Compound	Symmetry	Case	Functional	Remark	Result
Ta₂Li₂Se₃S	P3m1, trigonal	point defect P_{Se} (site 3 of 3), 1 in 12	HSE06	doubtful: the cell isn't fully relaxed	computed widest band gap in the vicinity of the Fermi level 0.845 eV; computed HOMO-LUMO gap 0.000 eV
sodium indium gallium sulfide Na₂InGaS₄	I4̄, tetragonal	-	PBEsol	-	electron effective mass m* 0.27 m_0
ZrVO4	P2/c	-	SOGGA11	-	largest single-site spin moment (m_max) 0.928 μ_B
intermetallic Y₂Ni₂Al₃Ga	Cm, monoclinic	-	r2SCAN+rVV10	-	formation energy per atom -0.7 eV atom⁻¹
SrPbCu4O6	C2/m	-	PBEsol	doubtful: it relaxed to a cell whose proportions differ from the given one's by over 8%	formation energy per atom -1.1 eV atom⁻¹
calcium platinum oxide Ca₂PtO₄	Cmmm, orthorhombic	-	SOGGA	-	computed widest band gap in the vicinity of the Fermi level 1.280 eV; computed HOMO-LUMO gap 1.280 eV
Hg₃Pb₃SeTeS₄	Cm, monoclinic	-	PET-OMAD-S (machine-learned potential)	-	modulus of rigidity (Hill average) 7.67 GPa; aggregate Young's modulus Y (VRH) 21.29 GPa; highest phonon frequency at q = 0 for the cell used in the calculation 283.4 cm⁻¹; excess enthalpy over a mechanical mixture of Cm Pb₃Hg₃SeTe₅ and Cm Pb₃Hg₃SeS₅ 22.34 meV per atom; ν (Hill average) 0.388; longitudinal acoustic velocity (polycrystalline average) 2.350 km/s
platinum palladium nickel germanide PtPd₂Ni₅Ge₈	Pm, monoclinic	-	HSE12s	-	electronic DOS in a window of about ±0.4 eV centered on the Fermi energy 0.228 states/eV per atom
PdFeTe2	P-3m1	-	LDA	doubtful: it includes the strain energy of another functional's geometry	formation energy per atom 0.0 eV atom⁻¹
Mg2YAg	F-43m	neutral C interstitial, 32-atom cell, from the pure elements	PET-OMat-S (machine-learned potential)	-	E_f 1.1 eV
Pd₄GeSi₃	Pm, monoclinic	point defect Sn_{Si} (site 3 of 3), 1 in 12	TM	doubtful: it includes the strain energy of another functional's geometry	substitution energy 0.2 eV
Cu₂BaSb₂Se₆	P1̄, triclinic	(010) facet, 20.4 Å film	HSE06	-	E_surf 0.1 J/m2
Y₃PSe₂	P3̄m1, trigonal	(101̄0) facet, 13.8 Å film	PBEsol	-	electron work function 3.4 eV
Pt₁₀Sc₂SbAs	I4/mmm, tetragonal	-	LDA	doubtful: it includes the strain energy of another functional's geometry	excess enthalpy over a mechanical mixture of P4/mmm ScPt₅Sb and P4/mmm ScPt₅As 14.65 meV per atom
intermetallic Mn₅Fe₂	C2/c, monoclinic	(001) facet, 6.2 Å film	PBEsol	doubtful	electron work function 4.2 eV
intermetallic Ru₃CuAl₆	Amm2, orthorhombic	point defect V_{Al} (q = 0) (site 3 of 6), 30-atom cell, from the pure elements	AM05	doubtful: it includes the strain energy of another functional's geometry	E_f 2.5 eV